crystal	space group	system	functional	remark	result
α-quartz SiO2	P3221	interstitial N, charge 0, spin 1/2, about C1 symmetry, nucleus: Si with 4 O at 1.61 Å, 3.73 Å from the atom with the most spin	PBEsol on HSE06 geometries	-	spin-up minus spin-down electron count in the atom's Voronoi cell 0.001 electrons
β-Si3N4(0001) slab terminated by 6.0 NH2 and 6.0 NH per square nanometer of surface	-	Hf atom (in C3H9HfO3; bonded to 3 O, and to 4 N of the surface) of the adsorbed product of the step N-H* + Hf(OMe)4 → N-Hf(OMe)3* + MeOH, θ = 0.67 nm⁻²	r2SCAN+rVV10	the product may have lower forms	shortest Hf-O bond distance 2.00 angstrom; d_max(Hf–O) 2.04 angstrom; shortest Hf–N bond length to the surface 2.17 angstrom; longest Hf–N bond length to the surface 2.62 angstrom; height h above the top non-H atom of the adsorbate-free slab 0.7 angstrom
Al-terminated θ-CuAl2(110) under a thin melt-quenched SiO2 layer deposited with about 4 extra O atoms per nm²	-	layer of 43 atoms per nm², mean of 2 samples, cut with its top layer 1.35 Å above the next (Al) layer, termination variant 1, 163 Å² surface cell	DFT (r2SCAN)	not checked against measurements; a learned potential made the layer	k∥-conserving fraction of electron reflection 0.43; probability of electron reflection into another band 0.43
MoN(CO)(a) → MoN(a) + CO(a) on the molybdenum (110) surface	-	-	optB88-vdW//rev-vdW-DF2	this method puts whole depositions too far uphill	reaction energy E_rxn, non-interacting separate adsorbates 0.60 eV
periodic stack of TiO2 and GeO2 (001) layers sharing one rutile lattice	-	sublayers of 7 and 1 cation planes, stress-free C2/m structure, axes as in undistorted rutile, ordered a ≤ b	DFT-PBEsol	the same calculation in r2SCAN+rVV10 missed its lab check; undoped rutile TiO2 comes out much too soft	frequency of the a-polarised soft phonon 58 cm-1; soft TO mode frequency for E ∥ b 58 cm-1; soft phonon frequency for polarization along c 93 cm-1; fractional soft-mode contribution to ε_ion along a 0.41; relative weight of the soft mode in the phonon part of the permittivity (E ∥ b) 0.41; relative weight of the soft mode in the phonon part of the permittivity (E ∥ c) 0.63
the gas-phase reaction RuO4 + Si(CH3)(OSiH3)3 → RuO3(OSi(OSiH3)3)(CH3)	-	second reactant: a molecular model of a methyl; surface modeled: a low-k organosilicate	PW6B95-D3(BJ)//ωB97X-D3(BJ)	not checked against measurements; spin-contaminated	activation enthalpy at 298 K relative to the separated reactants on the singlet surface 222.0 kJ mol⁻¹
an O vacancy with added N near the interface of amorphous Al2O3 on amorphous InGaZnO4	-	5.1 Å into the amorphous Al2O3 from interface 2	TASK	one site in one model; a metastable level in HSE06; includes a wider rearrangement of the stack; the same calculation in HSE06 missed its lab check	+3/+2 CTL referenced to the VBM of amorphous InGaZnO4 0.62 eV
free-standing monolayer 2H-WS2 with N replacing S next to a vacancy of S in the opposite S plane	-	-	r2SCAN+rVV10	such values missed their lab check	ε(0/+1) − E_v 0.62 eV; E_c − ε(0/+1) 1.35 eV; vacuum-aligned ε(+1/0) -5.33 eV; ε(-1/0) − E_v 1.50 eV; E_c − ε(-1/0) 0.48 eV; vacuum-aligned ε(0/-1) -4.46 eV
rhombohedral TiZrPb2O6	R3m	point defect P_i	G₀W₀@r2SCAN + r2SCAN relaxation energies	a lower state may be missing; an unsure finite-size correction; the host's gap is unsure; not converged with the cell's size; not checked against measurements	ε(+3/+5) − E_v 2.12 eV
monoclinic ZrHfO4	Pc	H_i–H_i center, polar orthorhombic phase, Hf and Zr in alternate (001) planes, charge -1, spin 1/2, about C1 symmetry, nucleus: O with 1 H at 2.02 Å, 2 Hf at 2.06 to 2.07 Å and 1 Zr at 2.25 Å, 2.25 Å from the atom with the most spin	PBEsol on HSE06 geometries	this charge is never the stable one	a_iso(¹⁷O) -15.1 MHz; A_dip(¹⁷O) (A∥ = A_iso + 2A_dip) -2.99 MHz; electric quadrupole interaction constant eQV_zz/h of O-17 1.25 MHz; spin-up minus spin-down electron count in the atom's Voronoi cell 0.021 electrons
initially bare GaAs(110), after adsorbing 4.4 HF per nm²	-	removal of one surface atom as GaF(g), 1.35 nm² cell	rev-vdW-DF2//r2SCAN+rVV10	not checked against measurements; an upper bound	removal energy of the most easily removed site found, with surface species providing any ligands 2.91 eV
Nb	Im-3m	interstitial F at the 1/2⟨111⟩ screw dislocation, Burgers vector 1/2⟨111⟩, line along ⟨111⟩, one defect per 8.5 Å of line	r2SCAN on PBEsol geometries	this method missed its lab check in other metals	binding energy to the dislocation (positive = attractive) 0.01 eV